crystal; symmetry; system; functional; remark; result
free-standing (011) slab of polar orthorhombic (Pca21) Hf₀.₅Zr₀.₅O₂ with 8 cation layers; -; polar axis c, Hf and Zr in alternate planes, with 1 × (Cl⁻ added on the positive face and H⁺ added on the negative face) per 37 Å² cell; r2SCAN+rVV10; not checked against measurements; "surface energy (mean of both faces, relative to the crystal and free HCl at 0 K) 1.30 J/m2; energy relative to the bulk monoclinic (P21/c) phase and free HCl at 0 K 420.3 meV per cation; energy of the crystal that it was cut from relative to the bulk monoclinic (P21/c) phase 38.7 meV per cation"
a free-standing (010) film of 12 cation layers cut from monoclinic (P21/c) HfO2; -; bare; r2SCAN+rVV10; not checked against measurements; "surface energy (mean of both faces) 1.82 J/m2; energy relative to the bulk monoclinic (P21/c) phase 249.2 meV per cation; magnitude of the difference between its faces' vacuum levels 0.00 eV"
vacuum-separated ZrO₂ (112) slab containing 8 cation planes and constructed from the tetragonal structure (space group P42/nmc); -; indexed on a 3.6 × 3.6 × 5.2 Å cell, with 4 H2O taken up on each face per 37 Å² cell; r2SCAN+rVV10; "this method missed its lab check; it may have no barrier to the lower form; only metastable"; "surface energy (mean of both faces, relative to the crystal and free H2O at 0 K) -0.62 J/m2; energy change from the bare film (per H2O taken up, negative if favorable) -1.480 eV"
platinum dialuminide(210) slab; Fm3̄m; outer planes as cut: Al2/Pt/Al2/Pt at depths of 0.0/0.7/1.3/2.0 Å; RPBE//rev-vdW-DF2; not checked against measurements; surface energy (at mid-range chemical potentials) 1.38 J/m2